We ran r2SCAN+rVV10 on Cs2Te2S (Cc, monoclinic) and found that its calculated band gap is 1.08 eV. We ran r2SCANh on cubic InP (F-43m, cubic) and found that its calculated band gap is 1.52 eV. Experiment gives InP (F-43m) a band gap of 1.35 eV (sphalerite, at Γ).